Calculated properties

Q: What does ωB97M-V/SMD//B3LYP-D4 with no outer waters give for the [PtCl2(OH)2(H2O)2] species in an aqueous medium (octahedrally coordinated, singlet spin state)?
A: The Wiberg bond index (WBI) between Pt and Cl is 0.47, the bond order between platinum and coordinated OH⁻ from Wiberg analysis is 0.62 and the WBI for the Pt–O_water bond is 0.27.